Within r2SCAN+SOC, tetragonal intermetallic Nb8Al [I4/mmm] is found to have a calculated band-gap energy of 0.00 eV. C10HgMn2O10 [P-1] (at 1.5 GPa) was studied in sX-LDA, where its calculated band-gap energy equals 3.22 eV. triclinic hafnium platinum sulfide (HfPtS4) [P1] was studied in HSE06+D3(BJ), where its calculated band-gap energy equals 1.75 eV. ScGe2SbTe5 [P3m1] (at 2 GPa) was studied in r2SCAN0 (remark: doubtful), where its calculated band-gap energy equals 1.05 eV. orthorhombic ScZrNO2 [Imma] was studied in PBEsol0, where its calculated band-gap energy equals 1.89 eV. tetragonal intermetallic Hf3Rh4Ni [P4/mmm] was studied in WC, where its calculated band-gap energy equals 0.00 eV. Within SCAN, Si5C3Ge2 [P3m1] is found to have a calculated band-gap energy of 0.00 eV. Within B3PW91, triclinic indium zirconium telluride (In4ZrTe4) [P-1] (+2% strain along [001], no Poisson relaxation) is found to have a calculated band-gap energy of 0.36 eV.